Formula; System; Functional; Remark; Distance from the molecule-derived S to the attacked Si site [Å]
organosilica glass (SiCOH) with equimolar CH3 and Si (model composition Si22C22O33H66); reaction Si-CH3 + H2S → Si-SH + CH4 of one molecule with one Si-CH3 bond, at one 1.84 Å bond picked as typical, with the attacked Si bonded to O at 1.62, O at 1.63, O at 1.63 and C at 1.84 Å, and the leaving C to 3 H and 1 Si at angles of 111°, 111° and 111° to the bond, in the product; r²SCAN+rVV10; the glass is a bond-switching model; 2.12
amorphous Si36O75H6 cell representing SiO2 with one OH per six silicon atoms; reaction Si-OH + H2S → Si-SH + H2O of one molecule with one Si-OH bond, at one 1.61 Å bond picked for a low transition state, with the attacked Si bonded to 4 O, and the leaving O to 1 H and 1 Si at an angle of 125° to the bond, in the product; r²SCAN+rVV10; the glass is a bond-switching model; 2.09